DFT results

Q: What does r2SCAN meta-GGA give for Sr2ScO3Cl [P4/nmm]?
A: The K/G is 1.67, the longitudinal elastic wave velocity (vl) is 5.78 km/s, the transverse sound velocity is 3.34 km/s, the average elastic wave velocity vm is 3.70 km/s, the T_Debye is 431 K and the κL,min is 1.1 W/(m K).

Q: What does r2SCAN meta-GGA give for Ca3MgPd8 [#160]?
A: The average Bader volume of Ca is 13.4 Å^3, the average Bader volume of Mg is 7.6 Å^3 and the average Bader volume of Pd is 21.5 Å^3.

Q: What does r2SCAN meta-GGA give for Pb2RhF8 [#2]?
A: The electron density-of-states effective mass is 7.1 m_e, the 300 K effective density of conduction-band states NC is 4.7e+20 per cm³, the energy of the next same-spin conduction band above the lowest conduction band is 1.66 eV, the separation between the spin-up and spin-down conduction band minima is 1.38 eV, the effective mass of holes is 2.4 m_e and the m*_DOS,h is 1.6 m_e.

Task: estimate the r2SCAN meta-GGA result for Y3AuO [Cmcm].
Answer: modulus of elasticity in shear 43.1 GPa, Young's modulus E 111 GPa, Poisson's ratio (μ) 0.29, crystal density 7.50 g/cm³, hydrostatic bulk modulus 90.2 GPa and AU 0.15